Relaxed structures from a DFT study of a neutral In atom on Al's site in clean AlAs(001)-c(4×4)β

They can include metastable forms and reference structures, such as a clean host or a free molecule. Learned potentials proposed many of the starting structures, and made any amorphous part.

A slab (Al47As62H12In), relaxed in r2SCAN+rVV10 with the first 28 atoms held:
122
Lattice="11.331 0 0 0 11.331 0 0 0 32.5" pbc="T T F"
H 3.426 0.594 6
H 9.092 0.594 6
H 5.072 2.239 6
H 10.737 2.239 6
H 0.594 3.426 6
H 6.259 3.426 6
H 3.426 6.259 6
H 9.092 6.259 6
H 5.072 7.904 6
H 10.737 7.904 6
H 0.594 9.092 6
H 6.259 9.092 6
As 4.249 1.416 6.994
As 9.915 1.416 6.994
As 1.416 4.249 6.994
As 7.082 4.249 6.994
As 4.249 7.082 6.994
As 9.915 7.082 6.994
As 1.416 9.915 6.994
As 7.082 9.915 6.994
Al 0 0 8.41
Al 5.665 0 8.41
Al 2.833 2.833 8.41
Al 8.498 2.833 8.41
Al 0 5.665 8.41
Al 5.665 5.665 8.41
Al 2.833 8.498 8.41
Al 8.498 8.498 8.41
As 1.429 1.382 9.825
As 7.095 1.381 9.83
As 4.214 4.262 9.832
As 9.881 4.261 9.823
As 1.43 7.046 9.83
As 7.094 7.048 9.823
As 4.214 9.928 9.823
As 9.88 9.928 9.832
Al 5.638 2.803 11.22
Al 11.302 2.804 11.212
Al 5.636 8.47 11.21
Al 11.303 8.468 11.22
Al 2.771 5.606 11.283
Al 8.438 5.605 11.265
Al 2.773 11.27 11.27
Al 8.437 11.272 11.283
As 4.214 1.376 12.641
As 9.883 1.389 12.645
As 9.874 7.041 12.638
As 4.22 7.054 12.643
As 1.354 4.192 12.684
As 7.034 4.201 12.677
As 1.368 9.861 12.68
As 7.021 9.855 12.682
Al 2.793 2.775 14.073
Al 8.469 2.799 14.081
Al 5.627 5.637 14.074
Al 11.266 5.623 14.081
Al 8.456 8.438 14.074
Al 2.806 8.456 14.082
Al 5.608 11.286 14.082
Al 11.289 11.299 14.073
As 1.378 1.369 15.505
As 7.039 1.379 15.47
As 4.212 4.207 15.465
As 9.867 4.212 15.531
As 1.369 7.039 15.47
As 7.042 7.037 15.516
As 4.204 9.874 15.527
As 9.871 9.866 15.465
Al 5.616 2.785 16.886
Al 11.299 2.783 16.937
Al 2.78 5.61 16.864
Al 5.63 8.452 16.945
Al 11.296 8.466 16.886
Al 2.781 11.292 16.947
Al 8.463 11.293 16.864
Al 8.445 5.629 16.955
As 9.88 1.32 18.316
As 4.204 1.408 18.338
As 1.427 4.198 18.322
As 7.012 4.173 18.338
As 4.153 7.015 18.307
As 9.904 7.065 18.333
As 1.338 9.874 18.344
As 7.062 9.924 18.313
Al 8.449 2.728 19.709
Al 5.51 5.54 19.714
Al 0.016 5.63 19.709
Al 2.755 8.444 19.736
Al 8.539 8.566 19.714
Al 5.632 11.324 19.736
Al 2.791 2.786 19.816
Al 11.289 11.288 19.816
As 6.951 7.127 20.841
As 10.039 4.039 20.989
As 4.13 9.947 21.075
As 1.382 1.364 21.219
As 7.037 1.379 21.22
As 1.367 7.04 21.22
As 4.175 4.178 21.331
As 9.899 9.902 21.331
In 8.465 5.61 22.224
Al 5.599 8.479 22.275
Al 8.542 0.141 22.718
Al 5.522 2.603 22.727
Al 11.306 2.772 22.675
Al 2.605 5.535 22.718
Al 0.144 8.556 22.727
Al 2.794 11.283 22.656
As 4.324 7.098 23.813
As 6.979 9.753 23.814
As 7.047 4.282 23.928
As 9.795 7.03 23.925
As 4.114 1.283 24.233
As 9.946 1.457 24.241
As 1.29 4.131 24.242
As 1.463 9.963 24.234
As 6.101 6.148 25.29
As 7.93 7.976 25.29
As 3.383 8.859 25.31
As 5.218 10.695 25.31
As 8.867 3.367 25.371
As 10.711 5.212 25.369

A slab (Al47As62H12In), relaxed in r2SCAN+rVV10 with the first 28 atoms held:
122
Lattice="11.331 0 0 0 11.331 0 0 0 32.5" pbc="T T F"
H 3.426 0.594 6
H 9.092 0.594 6
H 5.072 2.239 6
H 10.737 2.239 6
H 0.594 3.426 6
H 6.259 3.426 6
H 3.426 6.259 6
H 9.092 6.259 6
H 5.072 7.904 6
H 10.737 7.904 6
H 0.594 9.092 6
H 6.259 9.092 6
As 4.249 1.416 6.994
As 9.915 1.416 6.994
As 1.416 4.249 6.994
As 7.082 4.249 6.994
As 4.249 7.082 6.994
As 9.915 7.082 6.994
As 1.416 9.915 6.994
As 7.082 9.915 6.994
Al 0 0 8.41
Al 5.665 0 8.41
Al 2.833 2.833 8.41
Al 8.498 2.833 8.41
Al 0 5.665 8.41
Al 5.665 5.665 8.41
Al 2.833 8.498 8.41
Al 8.498 8.498 8.41
As 1.429 1.382 9.826
As 7.096 1.381 9.828
As 4.213 4.262 9.83
As 9.88 4.262 9.824
As 1.43 7.047 9.828
As 7.095 7.047 9.824
As 4.214 9.928 9.824
As 9.88 9.928 9.83
Al 5.637 2.802 11.217
Al 11.302 2.805 11.212
Al 5.637 8.47 11.21
Al 11.304 8.469 11.218
Al 2.771 5.606 11.28
Al 8.438 5.605 11.271
Al 2.773 11.27 11.273
Al 8.438 11.272 11.28
As 4.216 1.378 12.642
As 9.882 1.389 12.644
As 9.878 7.044 12.64
As 4.219 7.052 12.642
As 1.355 4.194 12.683
As 7.03 4.196 12.678
As 1.367 9.859 12.681
As 7.023 9.856 12.681
Al 2.793 2.779 14.073
Al 8.465 2.793 14.081
Al 5.62 5.632 14.073
Al 11.271 5.626 14.082
Al 8.459 8.444 14.075
Al 2.806 8.454 14.082
Al 5.612 11.288 14.081
Al 11.287 11.299 14.072
As 1.379 1.37 15.498
As 7.043 1.37 15.481
As 4.203 4.209 15.476
As 9.863 4.213 15.52
As 1.376 7.037 15.479
As 7.044 7.032 15.502
As 4.205 9.877 15.52
As 9.87 9.875 15.474
Al 5.614 2.783 16.885
Al 11.293 2.783 16.92
Al 2.777 5.61 16.891
Al 8.446 5.629 16.946
Al 5.633 8.448 16.923
Al 11.3 8.47 16.885
Al 2.783 11.294 16.94
Al 8.466 11.292 16.892
As 9.888 1.342 18.33
As 4.203 1.404 18.337
As 1.391 4.195 18.328
As 7.013 4.175 18.327
As 4.174 7.03 18.311
As 9.904 7.067 18.322
As 1.341 9.882 18.341
As 7.064 9.886 18.317
Al 8.458 2.762 19.718
Al 5.542 5.562 19.712
Al 11.314 5.629 19.725
Al 2.765 8.457 19.73
Al 8.542 8.537 19.736
Al 5.63 11.297 19.714
Al 2.771 2.782 19.797
Al 11.297 11.297 19.819
As 7.043 7.038 20.935
As 9.935 4.143 21.079
As 4.139 9.943 21.093
As 7.094 1.309 21.151
As 1.386 1.365 21.236
As 4.118 4.237 21.25
As 1.368 7.048 21.19
As 9.911 9.9 21.323
Al 8.465 5.628 22.271
Al 5.627 8.458 22.263
Al 8.563 0.138 22.712
Al 11.289 2.8 22.655
Al 2.601 5.553 22.688
Al 0.135 8.53 22.697
Al 2.762 11.241 22.698
In 5.476 2.558 22.79
As 9.763 6.989 23.797
As 4.35 7.077 23.795
As 6.971 9.765 23.805
As 7.16 4.386 23.89
As 9.959 1.475 24.233
As 1.305 4.14 24.209
As 1.437 9.888 24.252
As 3.995 1.172 24.414
As 7.983 7.992 25.237
As 10.739 5.257 25.309
As 6.161 6.184 25.274
As 3.356 8.767 25.317
As 8.918 3.419 25.351
As 5.199 10.586 25.37

A slab (Al47As62H12In), relaxed in r2SCAN+rVV10 with the first 28 atoms held:
122
Lattice="11.331 0 0 0 11.331 0 0 0 32.5" pbc="T T F"
H 3.426 0.594 6
H 9.092 0.594 6
H 5.072 2.239 6
H 10.737 2.239 6
H 0.594 3.426 6
H 6.259 3.426 6
H 3.426 6.259 6
H 9.092 6.259 6
H 5.072 7.904 6
H 10.737 7.904 6
H 0.594 9.092 6
H 6.259 9.092 6
As 4.249 1.416 6.994
As 9.915 1.416 6.994
As 1.416 4.249 6.994
As 7.082 4.249 6.994
As 4.249 7.082 6.994
As 9.915 7.082 6.994
As 1.416 9.915 6.994
As 7.082 9.915 6.994
Al 0 0 8.41
Al 5.665 0 8.41
Al 2.833 2.833 8.41
Al 8.498 2.833 8.41
Al 0 5.665 8.41
Al 5.665 5.665 8.41
Al 2.833 8.498 8.41
Al 8.498 8.498 8.41
As 1.428 1.383 9.825
As 7.095 1.381 9.829
As 4.214 4.262 9.831
As 9.88 4.262 9.823
As 1.43 7.047 9.829
As 7.095 7.047 9.823
As 4.215 9.928 9.823
As 9.88 9.928 9.831
Al 5.637 2.802 11.22
Al 11.301 2.805 11.211
Al 5.637 8.469 11.209
Al 11.304 8.469 11.22
Al 2.771 5.606 11.282
Al 8.438 5.605 11.269
Al 2.772 11.271 11.269
Al 8.438 11.272 11.282
As 4.212 1.375 12.642
As 9.882 1.39 12.644
As 9.877 7.043 12.64
As 4.221 7.053 12.641
As 1.354 4.193 12.682
As 7.032 4.198 12.679
As 1.369 9.863 12.681
As 7.022 9.854 12.68
Al 2.789 2.776 14.073
Al 8.468 2.795 14.082
Al 5.623 5.635 14.075
Al 11.27 5.625 14.082
Al 8.458 8.442 14.075
Al 2.81 8.458 14.08
Al 5.607 11.282 14.08
Al 11.29 11.303 14.073
As 1.377 1.371 15.508
As 7.036 1.372 15.47
As 4.204 4.207 15.467
As 9.866 4.213 15.527
As 1.376 7.043 15.47
As 7.044 7.035 15.51
As 4.209 9.869 15.53
As 9.872 9.875 15.467
Al 5.611 2.781 16.879
Al 11.294 2.788 16.938
Al 2.782 5.616 16.873
Al 5.638 8.445 16.947
Al 11.301 8.471 16.88
Al 2.783 11.29 16.943
Al 8.457 11.292 16.873
Al 8.445 5.629 16.952
As 9.86 1.34 18.319
As 4.205 1.403 18.336
As 1.407 4.218 18.324
As 7.006 4.17 18.325
As 4.178 7.002 18.32
As 9.907 7.072 18.32
As 1.344 9.873 18.342
As 7.076 9.9 18.325
Al 8.436 2.753 19.725
Al 5.537 5.53 19.739
Al 11.323 5.643 19.725
Al 2.769 8.437 19.724
Al 8.549 8.539 19.739
Al 5.638 11.31 19.724
Al 2.793 2.808 19.787
Al 11.268 11.286 19.788
As 7.04 7.038 20.92
As 1.286 1.461 21.13
As 9.918 4.16 21.05
As 4.173 9.905 21.053
As 7.039 1.36 21.211
As 1.387 7.039 21.211
As 4.186 4.151 21.334
As 9.927 9.892 21.334
Al 8.45 5.625 22.246
Al 5.634 8.446 22.263
Al 11.249 2.829 22.635
Al 8.555 0.131 22.704
Al 5.556 2.59 22.74
Al 2.616 5.521 22.704
Al 0.157 8.522 22.74
In 2.733 0.014 22.757
As 7.118 4.321 23.794
As 9.755 6.959 23.791
As 4.342 7.077 23.8
As 7.001 9.736 23.803
As 9.961 1.46 24.21
As 1.288 4.116 24.211
As 4.262 1.344 24.428
As 1.402 9.817 24.426
As 6.148 6.113 25.23
As 7.967 7.929 25.231
As 8.865 3.379 25.3
As 10.699 5.214 25.298
As 3.439 8.783 25.358
As 5.295 10.638 25.361

A slab (Al47As62H12In), relaxed in r2SCAN+rVV10 with the first 28 atoms held:
122
Lattice="11.331 0 0 0 11.331 0 0 0 32.5" pbc="T T F"
H 3.426 0.594 6
H 9.092 0.594 6
H 5.072 2.239 6
H 10.737 2.239 6
H 0.594 3.426 6
H 6.259 3.426 6
H 3.426 6.259 6
H 9.092 6.259 6
H 5.072 7.904 6
H 10.737 7.904 6
H 0.594 9.092 6
H 6.259 9.092 6
As 4.249 1.416 6.994
As 9.915 1.416 6.994
As 1.416 4.249 6.994
As 7.082 4.249 6.994
As 4.249 7.082 6.994
As 9.915 7.082 6.994
As 1.416 9.915 6.994
As 7.082 9.915 6.994
Al 0 0 8.41
Al 5.665 0 8.41
Al 2.833 2.833 8.41
Al 8.498 2.833 8.41
Al 0 5.665 8.41
Al 5.665 5.665 8.41
Al 2.833 8.498 8.41
Al 8.498 8.498 8.41
As 1.429 1.381 9.825
As 7.095 1.382 9.83
As 4.215 4.263 9.829
As 9.88 4.262 9.825
As 1.43 7.047 9.83
As 7.094 7.046 9.822
As 4.214 9.928 9.825
As 9.88 9.928 9.83
Al 5.638 2.806 11.219
Al 11.302 2.803 11.212
Al 5.636 8.466 11.208
Al 11.303 8.47 11.22
Al 2.774 5.607 11.28
Al 8.435 5.604 11.269
Al 2.772 11.271 11.272
Al 8.439 11.271 11.281
As 4.212 1.382 12.639
As 9.884 1.388 12.645
As 9.871 7.045 12.636
As 4.22 7.053 12.646
As 1.36 4.191 12.678
As 7.032 4.198 12.685
As 7.023 9.85 12.675
As 1.366 9.862 12.684
Al 2.792 2.779 14.079
Al 8.47 2.792 14.085
Al 5.622 5.635 14.082
Al 11.27 5.623 14.066
Al 8.457 8.443 14.078
Al 2.806 8.456 14.085
Al 5.609 11.284 14.066
Al 11.288 11.301 14.08
As 1.378 1.372 15.511
As 7.043 1.354 15.465
As 4.204 4.21 15.482
As 9.884 4.209 15.516
As 1.36 7.038 15.465
As 7.043 7.037 15.517
As 4.203 9.889 15.516
As 9.868 9.874 15.478
Al 5.615 2.76 16.869
Al 11.3 2.786 16.946
Al 2.756 5.611 16.876
Al 8.47 5.631 16.934
Al 5.636 8.474 16.927
Al 11.298 8.468 16.888
Al 8.464 11.293 16.895
Al 2.782 11.296 16.953
As 9.889 1.33 18.343
As 7.094 4.097 18.26
As 4.099 7.096 18.255
As 9.908 7.067 18.334
As 1.327 9.887 18.349
As 7.066 9.905 18.339
As 4.202 1.41 18.35
As 1.409 4.2 18.356
Al 8.468 2.735 19.745
Al 11.316 5.63 19.743
Al 2.738 8.466 19.745
Al 8.559 8.557 19.744
Al 5.629 11.318 19.743
Al 2.759 2.756 19.835
In 5.502 5.505 19.757
Al 11.285 11.287 19.83
As 7.108 7.107 21.016
As 9.939 4.137 21.092
As 4.137 9.939 21.091
As 1.355 1.355 21.248
As 7.034 1.372 21.224
As 1.373 7.033 21.224
As 9.907 9.908 21.346
As 4.076 4.076 21.445
Al 8.477 5.618 22.295
Al 5.62 8.478 22.293
Al 8.536 0.137 22.73
Al 11.276 2.792 22.685
Al 0.137 8.536 22.729
Al 2.792 11.275 22.685
Al 5.533 2.566 22.765
Al 2.566 5.531 22.765
As 7.09 4.32 23.808
As 9.76 6.969 23.844
As 4.321 7.09 23.805
As 6.97 9.761 23.845
As 9.935 1.459 24.25
As 1.459 9.935 24.249
As 4.128 1.256 24.279
As 1.256 4.128 24.279
As 6.121 6.122 25.24
As 8.829 3.379 25.328
As 7.94 7.939 25.254
As 3.379 8.827 25.327
As 10.662 5.211 25.362
As 5.21 10.662 25.362

A slab (Al47As62H12In), relaxed in r2SCAN+rVV10 with the first 28 atoms held:
122
Lattice="11.331 0 0 0 11.331 0 0 0 32.5" pbc="T T F"
H 3.426 0.594 6
H 9.092 0.594 6
H 5.072 2.239 6
H 10.737 2.239 6
H 0.594 3.426 6
H 6.259 3.426 6
H 3.426 6.259 6
H 9.092 6.259 6
H 5.072 7.904 6
H 10.737 7.904 6
H 0.594 9.092 6
H 6.259 9.092 6
As 4.249 1.416 6.994
As 9.915 1.416 6.994
As 1.416 4.249 6.994
As 7.082 4.249 6.994
As 4.249 7.082 6.994
As 9.915 7.082 6.994
As 1.416 9.915 6.994
As 7.082 9.915 6.994
Al 0 0 8.41
Al 5.665 0 8.41
Al 2.833 2.833 8.41
Al 8.498 2.833 8.41
Al 0 5.665 8.41
Al 5.665 5.665 8.41
Al 2.833 8.498 8.41
Al 8.498 8.498 8.41
As 1.429 1.381 9.827
As 7.097 1.382 9.827
As 4.214 4.262 9.832
As 9.879 4.261 9.822
As 1.43 7.047 9.828
As 7.095 7.047 9.825
As 4.214 9.928 9.823
As 9.881 9.928 9.832
Al 5.641 2.804 11.219
Al 11.298 2.804 11.211
Al 5.635 8.47 11.21
Al 11.305 8.468 11.22
Al 2.771 5.607 11.281
Al 8.437 5.602 11.269
Al 2.774 11.269 11.272
Al 8.439 11.275 11.28
As 4.22 1.375 12.639
As 9.882 1.389 12.648
As 9.879 7.038 12.637
As 4.218 7.055 12.643
As 1.349 4.195 12.678
As 7.032 4.198 12.685
As 1.37 9.859 12.684
As 7.021 9.861 12.675
Al 2.791 2.778 14.057
Al 8.468 2.794 14.089
Al 5.62 5.637 14.078
Al 11.27 5.624 14.087
Al 8.457 8.443 14.059
Al 2.808 8.454 14.089
Al 5.613 11.286 14.086
Al 11.29 11.299 14.076
As 1.394 1.369 15.494
As 7.043 1.371 15.487
As 4.187 4.212 15.461
As 9.866 4.212 15.535
As 1.375 7.035 15.483
As 7.04 7.053 15.499
As 4.208 9.874 15.53
As 9.871 9.859 15.462
Al 5.59 2.784 16.868
Al 11.321 2.787 16.921
Al 2.778 5.61 16.896
Al 8.443 5.653 16.936
Al 5.634 8.454 16.95
Al 11.298 8.466 16.889
Al 8.465 11.271 16.876
Al 2.786 11.292 16.95
As 9.961 1.263 18.268
As 4.204 1.407 18.348
As 6.932 4.252 18.264
As 4.165 7.026 18.33
As 9.904 7.068 18.335
As 1.352 9.864 18.346
As 7.064 9.906 18.343
As 1.405 4.201 18.351
Al 5.515 5.562 19.749
Al 0.007 5.654 19.743
Al 2.761 8.445 19.745
Al 8.538 8.538 19.747
Al 5.607 11.298 19.749
In 8.441 2.748 19.755
Al 2.786 2.784 19.824
Al 11.314 11.272 19.825
As 7.041 7.037 20.945
As 4.128 9.926 21.102
As 1.374 1.373 21.234
As 10.024 4.217 21.182
As 1.382 7.05 21.227
As 6.95 1.286 21.323
As 4.169 4.174 21.336
As 9.902 9.905 21.333
Al 8.457 5.641 22.299
Al 5.627 8.459 22.277
Al 11.323 2.793 22.712
Al 2.606 5.534 22.726
Al 0.132 8.544 22.726
Al 2.785 11.283 22.681
Al 8.547 0.115 22.755
Al 5.489 2.608 22.766
As 7.093 4.32 23.814
As 9.742 6.995 23.842
As 4.328 7.096 23.808
As 6.979 9.738 23.838
As 1.449 9.945 24.247
As 4.085 1.286 24.283
As 9.954 1.46 24.251
As 1.314 4.141 24.284
As 6.119 6.12 25.25
As 8.854 3.389 25.321
As 10.687 5.225 25.33
As 7.929 7.939 25.28
As 3.38 8.845 25.315
As 5.206 10.684 25.329

A slab (Al47As62H12In), relaxed in r2SCAN+rVV10 with the first 28 atoms held:
122
Lattice="11.331 0 0 0 11.331 0 0 0 32.5" pbc="T T F"
H 3.426 0.594 6
H 9.092 0.594 6
H 5.072 2.239 6
H 10.737 2.239 6
H 0.594 3.426 6
H 6.259 3.426 6
H 3.426 6.259 6
H 9.092 6.259 6
H 5.072 7.904 6
H 10.737 7.904 6
H 0.594 9.092 6
H 6.259 9.092 6
As 4.249 1.416 6.994
As 9.915 1.416 6.994
As 1.416 4.249 6.994
As 7.082 4.249 6.994
As 4.249 7.082 6.994
As 9.915 7.082 6.994
As 1.416 9.915 6.994
As 7.082 9.915 6.994
Al 0 0 8.41
Al 5.665 0 8.41
Al 2.833 2.833 8.41
Al 8.498 2.833 8.41
Al 0 5.665 8.41
Al 5.665 5.665 8.41
Al 2.833 8.498 8.41
Al 8.498 8.498 8.41
As 1.431 1.383 9.824
As 7.095 1.381 9.83
As 4.213 4.261 9.829
As 9.88 4.263 9.825
As 1.429 7.047 9.83
As 7.096 7.047 9.823
As 4.215 9.928 9.825
As 9.88 9.928 9.83
Al 5.634 2.801 11.219
Al 11.305 2.806 11.211
Al 5.638 8.469 11.209
Al 11.302 8.469 11.22
Al 2.77 5.603 11.28
Al 8.438 5.606 11.27
Al 2.774 11.273 11.271
Al 8.438 11.271 11.281
As 4.214 1.376 12.649
As 9.888 1.387 12.639
As 4.221 7.048 12.636
As 9.876 7.045 12.643
As 1.355 4.193 12.687
As 7.026 4.199 12.675
As 1.366 9.866 12.678
As 7.024 9.854 12.682
Al 2.791 2.778 14.08
Al 8.468 2.794 14.066
Al 5.621 5.635 14.078
Al 11.269 5.626 14.086
Al 8.457 8.444 14.082
Al 2.808 8.454 14.066
Al 5.613 11.282 14.086
Al 11.288 11.302 14.077
As 1.376 1.37 15.512
As 7.06 1.368 15.467
As 4.205 4.21 15.48
As 9.849 4.214 15.515
As 7.041 7.035 15.515
As 1.374 7.054 15.467
As 4.209 9.854 15.516
As 9.871 9.876 15.479
Al 5.64 2.785 16.867
Al 11.271 2.786 16.92
Al 2.781 5.635 16.874
Al 11.298 8.471 16.891
Al 2.781 11.266 16.927
Al 8.467 11.294 16.898
Al 8.441 5.629 16.957
Al 5.634 8.445 16.951
As 4.28 1.329 18.264
As 9.878 1.343 18.349
As 7.009 4.173 18.343
As 1.327 4.277 18.27
As 4.175 7.012 18.339
As 9.893 7.078 18.332
As 7.076 9.891 18.337
As 1.34 9.876 18.354
Al 8.448 2.76 19.745
Al 11.296 5.652 19.744
Al 2.762 8.446 19.746
Al 5.651 11.298 19.744
In 2.788 2.785 19.836
Al 5.555 5.556 19.755
Al 8.54 8.538 19.752
Al 11.269 11.271 19.829
As 7.048 7.047 20.954
As 9.941 4.137 21.094
As 4.136 9.942 21.093
As 7.037 1.375 21.221
As 1.376 7.036 21.221
As 1.29 1.29 21.33
As 9.893 9.894 21.347
As 4.258 4.259 21.436
Al 8.459 5.616 22.278
Al 5.619 8.462 22.276
Al 8.542 0.147 22.729
Al 11.255 2.794 22.711
Al 0.147 8.542 22.728
Al 2.794 11.256 22.711
Al 5.558 2.607 22.754
Al 2.607 5.557 22.755
As 7.117 4.328 23.839
As 9.757 6.979 23.81
As 4.328 7.118 23.835
As 6.98 9.757 23.812
As 4.132 1.287 24.254
As 9.922 1.467 24.278
As 1.287 4.132 24.255
As 1.466 9.923 24.277
As 7.957 7.956 25.241
As 10.695 5.24 25.331
As 6.14 6.142 25.252
As 5.238 10.695 25.331
As 8.858 3.413 25.356
As 3.412 8.856 25.354

A slab (Al47As62H12In), relaxed in r2SCAN+rVV10 with the first 28 atoms held:
122
Lattice="11.331 0 0 0 11.331 0 0 0 32.5" pbc="T T F"
H 3.426 0.594 6
H 9.092 0.594 6
H 5.072 2.239 6
H 10.737 2.239 6
H 0.594 3.426 6
H 6.259 3.426 6
H 3.426 6.259 6
H 9.092 6.259 6
H 5.072 7.904 6
H 10.737 7.904 6
H 0.594 9.092 6
H 6.259 9.092 6
As 4.249 1.416 6.994
As 9.915 1.416 6.994
As 1.416 4.249 6.994
As 7.082 4.249 6.994
As 4.249 7.082 6.994
As 9.915 7.082 6.994
As 1.416 9.915 6.994
As 7.082 9.915 6.994
Al 0 0 8.41
Al 5.665 0 8.41
Al 2.833 2.833 8.41
Al 8.498 2.833 8.41
Al 0 5.665 8.41
Al 5.665 5.665 8.41
Al 2.833 8.498 8.41
Al 8.498 8.498 8.41
As 1.431 1.38 9.827
As 7.093 1.386 9.826
As 4.218 4.26 9.828
As 9.88 4.262 9.827
As 1.425 7.049 9.826
As 7.095 7.047 9.827
As 4.213 9.929 9.825
As 9.882 9.924 9.828
Al 5.638 2.803 11.225
Al 11.303 2.803 11.214
Al 5.635 8.471 11.212
Al 11.303 8.468 11.225
Al 2.771 5.605 11.267
Al 8.438 5.605 11.276
Al 2.773 11.27 11.278
Al 8.437 11.272 11.267
As 9.885 1.373 12.635
As 4.204 7.055 12.632
As 4.215 1.377 12.651
As 1.371 4.19 12.674
As 7.031 4.198 12.689
As 9.877 7.044 12.65
As 1.367 9.859 12.689
As 7.02 9.871 12.671
Al 2.794 2.778 14.084
Al 8.468 2.77 14.072
Al 5.598 5.635 14.064
Al 11.294 5.624 14.072
Al 2.805 8.453 14.093
Al 8.457 8.467 14.064
Al 5.611 11.287 14.093
Al 11.287 11.298 14.084
As 6.964 7.115 15.447
As 1.387 1.36 15.515
As 7.042 1.371 15.494
As 9.943 4.136 15.464
As 4.204 4.209 15.489
As 1.376 7.036 15.494
As 4.195 9.883 15.536
As 9.869 9.874 15.49
Al 5.59 2.76 16.902
Al 2.779 5.609 16.909
Al 11.322 8.492 16.902
Al 8.463 11.294 16.909
Al 11.317 2.765 16.954
In 8.442 5.63 16.986
Al 5.612 8.47 16.96
Al 2.782 11.291 16.962
As 4.175 7.013 18.346
As 9.878 1.342 18.357
As 4.189 1.393 18.364
As 6.926 4.085 18.439
As 1.405 4.199 18.362
As 9.992 7.15 18.433
As 1.352 9.888 18.37
As 7.065 9.902 18.351
Al 8.448 2.73 19.783
Al 2.783 2.783 19.839
Al 5.509 5.539 19.786
Al 0.015 5.631 19.783
Al 2.764 8.445 19.758
Al 8.54 8.566 19.786
Al 5.63 11.315 19.757
Al 11.291 11.296 19.839
As 7.04 7.037 20.947
As 9.939 4.138 21.101
As 4.142 9.936 21.105
As 1.371 1.375 21.249
As 7.038 1.351 21.255
As 1.395 7.039 21.255
As 4.155 4.169 21.366
As 9.908 9.922 21.366
Al 8.455 5.619 22.277
Al 5.625 8.454 22.281
Al 5.531 2.603 22.738
Al 11.283 2.794 22.691
Al 0.143 8.546 22.738
Al 2.793 11.284 22.686
Al 8.546 0.138 22.761
Al 2.607 5.529 22.761
As 7.098 4.326 23.818
As 9.751 6.978 23.815
As 4.333 7.096 23.824
As 6.981 9.745 23.827
As 4.128 1.284 24.259
As 9.949 1.467 24.269
As 1.279 4.127 24.269
As 1.462 9.949 24.258
As 8.849 3.398 25.332
As 10.68 5.23 25.332
As 6.136 6.128 25.254
As 7.951 7.941 25.255
As 3.393 8.851 25.328
As 5.224 10.683 25.329

A slab (Al47As62H12In), relaxed in r2SCAN+rVV10 with the first 28 atoms held:
122
Lattice="11.331 0 0 0 11.331 0 0 0 32.5" pbc="T T F"
H 3.426 0.594 6
H 9.092 0.594 6
H 5.072 2.239 6
H 10.737 2.239 6
H 0.594 3.426 6
H 6.259 3.426 6
H 3.426 6.259 6
H 9.092 6.259 6
H 5.072 7.904 6
H 10.737 7.904 6
H 0.594 9.092 6
H 6.259 9.092 6
As 4.249 1.416 6.994
As 9.915 1.416 6.994
As 1.416 4.249 6.994
As 7.082 4.249 6.994
As 4.249 7.082 6.994
As 9.915 7.082 6.994
As 1.416 9.915 6.994
As 7.082 9.915 6.994
Al 0 0 8.41
Al 5.665 0 8.41
Al 2.833 2.833 8.41
Al 8.498 2.833 8.41
Al 0 5.665 8.41
Al 5.665 5.665 8.41
Al 2.833 8.498 8.41
Al 8.498 8.498 8.41
As 1.434 1.379 9.823
As 7.095 1.381 9.833
As 4.214 4.262 9.835
As 9.875 4.265 9.821
As 1.429 7.048 9.83
As 7.098 7.043 9.821
As 4.212 9.933 9.821
As 9.881 9.927 9.832
Al 5.638 2.803 11.226
Al 11.302 2.805 11.196
Al 5.637 8.47 11.194
Al 11.304 8.469 11.226
Al 2.77 5.608 11.283
Al 8.437 5.605 11.275
Al 2.774 11.271 11.277
Al 8.439 11.27 11.283
As 9.901 1.386 12.633
As 9.876 7.043 12.649
As 4.217 7.071 12.631
As 4.215 1.377 12.654
As 1.337 4.196 12.672
As 7.032 4.198 12.69
As 7.025 9.837 12.67
As 1.369 9.862 12.69
Al 2.765 2.778 14.061
Al 8.496 2.795 14.069
Al 11.269 5.625 14.094
Al 5.622 5.662 14.062
Al 8.457 8.441 14.087
Al 2.808 8.457 14.094
Al 5.611 11.259 14.07
Al 11.291 11.301 14.085
As 7.127 1.288 15.406
As 4.12 4.294 15.402
As 1.378 1.371 15.522
As 9.866 4.213 15.543
As 1.365 7.049 15.489
As 7.042 7.036 15.527
As 4.207 9.874 15.543
As 9.881 9.863 15.484
In 5.614 2.782 16.891
Al 2.758 5.632 16.91
Al 11.298 8.467 16.905
Al 8.487 11.273 16.91
Al 11.297 2.787 16.955
Al 8.464 5.649 16.972
Al 5.634 8.449 16.961
Al 2.761 11.271 16.965
As 4.177 7.013 18.346
As 4.124 1.331 18.44
As 9.88 1.343 18.358
As 1.405 4.2 18.363
As 7.088 4.248 18.437
As 9.914 7.076 18.355
As 1.329 9.863 18.371
As 7.063 9.905 18.351
Al 8.475 2.758 19.782
Al 5.539 5.564 19.785
Al 11.319 5.63 19.76
Al 2.762 8.441 19.759
Al 8.538 8.543 19.761
Al 5.629 11.295 19.781
Al 11.289 11.294 19.84
Al 2.76 2.786 19.863
As 7.042 7.059 20.977
As 9.96 4.139 21.128
As 4.135 9.921 21.123
As 7.041 1.372 21.234
As 1.375 7.035 21.237
As 1.355 1.372 21.267
As 4.17 4.176 21.349
As 9.901 9.908 21.35
Al 8.459 5.621 22.284
Al 5.621 8.46 22.31
Al 8.544 0.143 22.741
Al 5.532 2.607 22.731
Al 11.288 2.792 22.719
Al 2.605 5.53 22.743
Al 0.139 8.546 22.733
Al 2.789 11.283 22.69
As 7.096 4.328 23.82
As 9.752 6.981 23.822
As 4.325 7.094 23.835
As 6.979 9.76 23.839
As 4.127 1.29 24.254
As 9.939 1.459 24.274
As 1.295 4.132 24.279
As 1.456 9.946 24.259
As 8.847 3.399 25.333
As 10.684 5.23 25.334
As 6.135 6.129 25.259
As 7.95 7.947 25.259
As 3.387 8.854 25.334
As 5.217 10.693 25.338
